Calculated properties

r²SCAN run on glassy In2O3, O atom (bonded to 4 In; 3.54 Å from the defect) at an O vacancy (charge 0; the missing O was bonded to 3 In; nearest metals In at 1.9 Å, In at 2.0 Å, In at 2.3 Å, In at 2.5 Å and In at 3.4 Å) (remark: such values missed their lab check; a learned potential made the glass; it may ionize in a larger cell; includes a lasting rearrangement of the glass) finished: ¹⁷O quadrupolar coupling constant C_Q = 2.56 MHz, electric field gradient asymmetry parameter = 0.28
r²SCAN on HSE06 geometries run on InGaZnO4 (P2/m, No. 10), lithium-gallium pair (Li_Zn–Ga_Zn), Ga and Zn ordered in rows, charge +1, spin 1/2, about C1 symmetry, nucleus: O with 2 Ga at 1.85 to 2.12 Å and 2 Zn at 2.05 to 2.06 Å, 2.62 Å from the atom with the most spin (remark: in a test radical the isotropic part was over 25% off the all-electron value) finished: isotropic part of the ¹⁷O hyperfine tensor = -9.21 MHz, A_dip(¹⁷O) (A∥ = A_iso + 2A_dip) = -14.4 MHz
HSE06 run on hexagonal La2O3 (P-3m1), Hf on La's site next to Zr on La's site, charge +1, spin 1/2, about Cs symmetry, nucleus: Zr with 5 O at 2.05 to 2.16 Å, part of the defect and with the most spin (remark: this charge is never the stable one; the isotropic part is numerically unsure by about 3 MHz; the isotropic part lacks core polarization) finished: ⁹¹Zr principal hyperfine coupling constant of smallest magnitude = 2.24 MHz, intermediate-magnitude principal value of the ⁹¹Zr hyperfine tensor = 2.66 MHz, ⁹¹Zr hyperfine interaction tensor eigenvalue of greatest magnitude = -19.6 MHz
rev-vdW-DF2 run on interstitial Cl atom beneath the Mo(111) surface, Cl areal density 1.9 nm⁻², energetically preferred site between 2.15 and 4.3 Å deep (remark: this method missed its lab check on pure metals) finished: formation energy of absorbed chlorine from HCl(g) with ½ H2(g) as byproduct (negative means exothermic) = 5.98 eV, relative energy vs. surface Cl = 8.13 eV
r²SCAN+rVV10 run on pristine monoclinic ZrO2(-111), C atom (bonded to 3 H and N; C-N 1.46 Å) of intact adsorbed Sn(NMe2)4, adsorbate coverage of 0.75 per nm² finished: shortest C-H bond distance = 1.09 Å, longest C–H bond length = 1.11 Å, height above the topmost non-hydrogen atom of the adsorbate-free surface = 1.3 Å
r²SCAN run on In-Ga-O in the amorphous phase (In:Ga at. ratio 3:1), O atom (bonded to 1 In and 2 Ga; 3.30 Å from the defect) at interstitial H (charge +1; as a hydroxyl; nearest metals Ga at 2.2 Å, In at 2.6 Å, In at 2.6 Å, In at 2.7 Å and In at 2.7 Å) (remark: not checked against measurements; a learned potential made the glass; without the cell's charged background, about 0.2 eV higher per unit of positive charge; with the core hole its sign may differ) finished: initial-state chemical shift of the O 1s binding energy from its mean in the defect-free film = -0.08 eV, initial-state chemical shift of the O 1s XPS binding energy from the same atom's defect-free value = 0.20 eV
DD-PBE0 on HSE06 geometries run on beta-Si3N4, hafnium-germanium pair (Hf_Si–Ge_Si), charge -1, spin 1/2, about C1 symmetry, nucleus: Si with 4 N at 1.68 to 1.78 Å, 2.89 Å from the atom with the most spin, the lower in isotropic coupling's size of 2 such (remark: this charge is never the stable one) finished: site spin magnetisation (Voronoi-cell integration) = 0.108 electrons
HSE06 on r²SCAN+rVV10 geometries run on GaN, layered hexagonal, buckling suppressed by constraint, cation-site dopants Be (8.33%) and Si (8.33%), 0 GPa, Ga40Be4Si4N48 quasirandom supercell, single configuration (remark: this method missed its lab check) finished: computed VBM–CBM gap (counting any defect levels) = 2.88 eV